r2SCAN ΔSCF on r2SCAN+rVV10 geometries predicts that a surface Zn atom (bonded to 3 O, and to O of the adsorbate; 1.1 Å below the adsorbate-free surface's top heavy atom; one of 2 alike) beside the adsorbed product of the step OH* + AcOH → OAc* + H2O on hydroxylated wurtzite ZnO(0001), with 5.6 bridging OH per nm² (coverage 0.92 per nm²) (remark: the slab has an unscreened polarization field; the slab's own field lowers the top's lines by roughly 0.2 eV against the substrate's; its calibration, in a metal, may not carry over; the product may have lower forms) has an EB(Zn 2p3/2) (adsorbate-free surface E_vac = 0, calibrated to one experimental line) of 1024.36 eV.